Task: estimate the rev-vdW-DF2 result for the band of the Si-O stretch of OH bonded to Si (mixed with the bend of OH bonded to Si; motion of the slab's own bonds; the higher in wavenumber of 2 such; 2 modes per cell) at the reacting site after the step Hf-O-H* + SiMe3(NMe2) → Hf-O-SiMe3* + HNMe2 (earlier: HfCl4 binds at O-H and loses Cl as HCl, then H2O replaces the grafted group's Cl with OH, releasing HCl (three times)) on alpha-cristobalite SiO2 (101) surface carrying 4.9 × 10¹⁴ single silanols/cm² (in-plane cell area of 1.6 nm²) (remark: another conformer than in r2SCAN+rVV10; the product may have lower forms).
Answer: average bond length for the stretching mode 1.635 angstrom